Calculated properties

When K₃PaGe₂O₈ in P3̄m1 is calculated with r2SCAN, the theoretical least direct gap is 2.67 eV and the theoretical band gap with spin-orbit coupling is 2.59 eV.
We ran r2SCAN on Zr₂Co in I4/mcm and found that its mean spins with what they induce (Co) is 0.64 μB.
When Pa₂SI₈ in C2/m is calculated with r2SCAN+rVV10, the electrons per atom (filled shells, Pa 6d) is 2.8, the electrons per atom (filled shells, Pa 5f) is 1.7, the band centre from the valence band top (filled shells, Pa 5f) is -1.16 eV, the electrons per atom (filled shells, S 3p) is 4.3, the band centre from the valence band top (filled shells, S 3p) is -2.02 eV and the electrons per atom (filled shells, I 5p) is 5.1.
When TlYP₂Se₆ in P2₁ is calculated with r2SCAN+rVV10, the volume is 25.9 Å³/atom.
When U₂OsC₂ in I4/mmm is calculated with r2SCAN, the interband ε2 (3 eV) is 17 and the interband ε2 (5 eV) is 8.4.
When EuHfO3Cl in C2/m is calculated with r2SCAN, the electron density of states mass is 4.9 m_e, the effective density of conduction states at 300 K is 2.8e+20 per cm³, the distance to the next conduction band of its spin is 0.03 eV, the distance to the conduction bottom of the other spin is 3.89 eV, the hole mass is 4.8 m_e and the hole density of states mass is 5.8 m_e.
When CsNaNpCl₆ in P3̄1c is calculated with r2SCAN+rVV10, the magnetisation is 0.11 T.
We ran r2SCAN on K₃Ag₂F₇ in Ccce and found that its daylight through a 10 nm film is 96 %, its width of hyperbolic range is 0.28 eV and its mean interband ε2 from 800 to 2500 nm is 7.3.
When ScCrF₆ in Fm3̄m is calculated with r2SCAN+U, the mean spins with what they induce (Cr) is 3 μB.
We ran r2SCAN+rVV10 on C₁₃H₁₃ClN₄O₇ in P1̄ and found that its electrons per atom (filled shells, C 2p) is 2.7, its band centre from the valence band top (filled shells, C 2p) is -5.14 eV, its electrons per atom (filled shells, H 1s) is 0.6, its band centre from the valence band top (filled shells, H 1s) is -6.36 eV, its electrons per atom (filled shells, O 2p) is 4.6 and its band centre from the valence band top (filled shells, O 2p) is -3.46 eV.
We ran r2SCAN+rVV10 on TiNiBi in Pmma and found that its colour CIELAB (L*) is 78, its colour CIELAB (a*) is 1, its colour CIELAB (b*) is -3 and its colour CIELAB (C*) is 3.
When La₆As₂PS₃ in C2/m is calculated with r2SCAN+rVV10, the reflectance (450 nm) is 28 %, the reflectance (550 nm) is 24 %, the reflectance (633 nm) is 15 % and the reflectance (650 nm) is 13 %.